Ta2NbC2 in C2/c, No. 15 was studied in DFT-r2SCAN, where its Vzz at the Nb nucleus equals -3.84 ×10²¹ V/m², its Nb-site field-gradient asymmetry parameter equals 0.37, its unsigned quadrupole coupling constant (QCC) of Nb equals 29.7 MHz, its highest NQR transition frequency for Nb equals 4.89 MHz, its Vzz at the C nucleus equals 0.37 ×10²¹ V/m² and its C-site field-gradient asymmetry parameter equals 0.87.

Pd6Pt2Al in C2/m, No. 12 was studied in DFT-r2SCAN, where its Vzz at the Al nucleus equals -0.87 ×10²¹ V/m², its Al-site field-gradient asymmetry parameter equals 0.10, its unsigned quadrupole coupling constant (QCC) of Al equals 3.09 MHz and its highest NQR transition frequency for Al equals 0.925 MHz.

CoAuTe2 in R-3m, No. 166 was studied in DFT-r2SCAN, where its Vzz at the Co nucleus equals 4.72 ×10²¹ V/m², its Co-site field-gradient asymmetry parameter equals 0.00, its unsigned quadrupole coupling constant (QCC) of Co equals 48.0 MHz, its highest NQR transition frequency for Co equals 10.3 MHz, its Vzz at the Te nucleus equals 11.2 ×10²¹ V/m² and its Te-site field-gradient asymmetry parameter equals 0.00.

Within DFT-r2SCAN, antiperovskite Co3CuN is found to have a Vzz at the Co nucleus of -3.69 ×10²¹ V/m², a Co-site field-gradient asymmetry parameter of 0.00, an unsigned quadrupole coupling constant (QCC) of Co of 37.5 MHz, a highest NQR transition frequency for Co of 8.03 MHz, a Vzz at the Cu nucleus of 0.00 ×10²¹ V/m² and a Vzz at the N nucleus of 0.00 ×10²¹ V/m².

Within DFT-r2SCAN, LuGaO3 in P63/mmc, No. 194 is found to have a Vzz at the Lu nucleus of 23.6 ×10²¹ V/m², a Lu-site field-gradient asymmetry parameter of 0.00, an unsigned quadrupole coupling constant (QCC) of Lu of 1992 MHz, a highest NQR transition frequency for Lu of 427 MHz, a Vzz at the Ga nucleus of -9.15 ×10²¹ V/m² and a Ga-site field-gradient asymmetry parameter of 0.00.

Within r2SCAN+rVV10, PuBr2 in P-3m1, No. 164 is found to have a Vzz at the Br nucleus of 3.25 ×10²¹ V/m², a Br-site field-gradient asymmetry parameter of 0.00, an unsigned quadrupole coupling constant (QCC) of Br of 24.2 MHz and a highest NQR transition frequency for Br of 12.1 MHz.

Within r2SCAN+rVV10, Al2BiSb in I-42d is found to have a Vzz at the Al nucleus of 0.32 ×10²¹ V/m², an Al-site field-gradient asymmetry parameter of 1, an unsigned quadrupole coupling constant (QCC) of Al of 1.13 MHz, a highest NQR transition frequency for Al of 0.299 MHz, a Vzz at the Bi nucleus of -0.42 ×10²¹ V/m² and a Bi-site field-gradient asymmetry parameter of 0.00.

Within DFT-r2SCAN, Na2MgRh2O6 in C2/m is found to have a Vzz at the Na nucleus of -1.01 ×10²¹ V/m², a Na-site field-gradient asymmetry parameter of 0.06, an unsigned quadrupole coupling constant (QCC) of Na of 2.55 MHz, a highest NQR transition frequency for Na of 1.28 MHz, a Vzz at the Mg nucleus of -0.61 ×10²¹ V/m² and a Mg-site field-gradient asymmetry parameter of 0.59.